When Fm-3m Co2MnGa(110) on P4mm BaTiO3(110) is calculated with r²SCAN+rVV10 with HSE06 band edges (remark: this method failed a lab check: a barrier's change between two metals on one substrate), the Schottky barrier to the conduction band is 0.04 eV and the Schottky barrier to the valence band is 3.25 eV.
When F as an interstitial at the interface of C49-TiSi2(021) on Si(110) (1.19×10¹⁴ per cm²) is calculated with hybrid DFT (HSE06) (remark: another sort of site lies lower; an idealized interface; the same calculation in r2SCAN failed its lab check), the electron injection barrier at the contact is 0.43 eV and the p-type SBH is 0.72 eV.
When Zr2Cu on AlGaAs2(110) is calculated with r²SCAN with HSE06 band edges (remark: this method failed its lab check), the Schottky barrier to the conduction band is 0.63 eV and the Schottky barrier to the valence band is 1.11 eV.
We ran r²SCAN with HSE06 band edges on the CoAl/GaN(10-10) metal-semiconductor junction (remark: this method failed its lab check) and found that its Schottky barrier to the conduction band is 1.06 eV and its Schottky barrier to the valence band is 2.09 eV.
We ran r²SCAN with HSE06 band edges on the RhO2/AlSb(110) metal-semiconductor junction (remark: this method failed its lab check) and found that its Schottky barrier to the conduction band is 1.52 eV and its Schottky barrier to the valence band is 0.05 eV.
When the TiRe/ZnTe(110) metal-semiconductor junction is calculated with r²SCAN with HSE06 band edges (remark: this method failed its lab check), the Schottky barrier to the conduction band is 0.95 eV and the Schottky barrier to the valence band is 1.01 eV.
When tetragonal Ba4As2O(101) with a tetragonal ZrH2(101) overlayer is calculated with r²SCAN+rVV10 with HSE06 band edges (remark: this method failed a lab check: a barrier's change between two metals on one substrate), the Schottky barrier to the conduction band is -0.07 eV and the Schottky barrier to the valence band is 1.20 eV.
We ran r²SCAN with HSE06 band edges on the Fe3Pt/c-BN(110) metal-semiconductor junction (remark: this method failed its lab check) and found that its Schottky barrier to the conduction band is 2.97 eV and its Schottky barrier to the valence band is 2.81 eV.
We ran r²SCAN with HSE06 band edges on the HfGe2/CdZnTe2(001) metal-semiconductor junction (remark: this method failed a lab check: a barrier's change between two contacts on one III–V crystal; this method failed a lab check: a barrier's change between two nitrides or other such compounds on Si or Ge) and found that its Schottky barrier to the conduction band is 0.39 eV and its Schottky barrier to the valence band is 1.09 eV.
When the C49-TiSi2/Si(001) metal-semiconductor junction, with interfacial In is calculated with r²SCAN with HSE06 band edges (remark: this method failed its lab check), the Schottky barrier to the conduction band is 0.64 eV and the Schottky barrier to the valence band is 0.48 eV.
We ran r²SCAN+rVV10 with HSE06 band edges on monolayer GeS on NiSi2(110) (remark: this method failed a lab check: a barrier's change between two contacts, against spectra) and found that its Schottky barrier to the conduction band is 1.21 eV and its Schottky barrier to the valence band is 1.189 eV.
When the ErAs/Si(110) metal-semiconductor junction is calculated with r²SCAN with HSE06 band edges (remark: this method failed its lab check; 4f levels left out), the Schottky barrier to the conduction band is 0.44 eV and the Schottky barrier to the valence band is 0.68 eV.